DFT results

Formula & Space group & Functional & Remark & Electronic density of states near the Fermi level (within about 0.4 eV) [states/eV per atom] \\
\hline
Ni$_{6}$Ir$_{2}$GeSi$_{3}$ & Pm, No. 6 & DFT (r2SCAN) & doubtful: the average over energy may be far from the value at the Fermi level itself, and can even change the other way & 0.409 \\